When a neutral missing Te atom (v_Te) (site 2 of 5) in orthorhombic La₂Te₅ (Cmcm, #63) (28-atom cell, La-rich growth conditions) is calculated with r2SCAN+D3(BJ), the formation energy is 1.41 eV.